Calculated properties

thiospinel NiRh2S4 by r2SCAN => rigidity modulus 42.7 GPa, tensile modulus 113 GPa, Poisson ratio 0.32, calculated density 5.75 g cm⁻³, bulk modulus −V(∂P/∂V) 106 GPa, Ranganathan–Ostoja-Starzewski anisotropy index 0.00